DFT results

| compound | space group | case | method | density of electronic states g(E) within roughly 0.4 eV on either side of the Fermi level [states/eV per atom] |
|---|---|---|---|---|
| Ca$_{2}$AgGa$_{3}$Al$_{4}$ | No. 115 | neutral Ca self-interstitial, 30-atom simulation cell | vdW-DF3-opt1 | 0.311 |